Computed values

Formula, Case, Method, Product-state bond length of the newly formed Sn–Sn bond [Å]
H-covered Ge(001)-2×1, "reaction SnH4(g) + H* → SnH3* + H2(g) (exchange with a surface group; the two bonds swap partners) at a surface Sn atom next to Ge, A = 2.56 nm² per surface cell", r²SCAN+rVV10, 2.79